Compound	Symmetry	Theory	Result	observed
tetragonal GaLiO2	P41212, no. 92	GGA-PBEsol	density 4.03 g/cm³	GaLiO2 (orthorhombic, point group mm2, Pna21): density = 4.187 g/cm³ (single crystal)
NbSBr	F-43m	r²SCAN+rVV10	volume 22.5 Å³/atom	-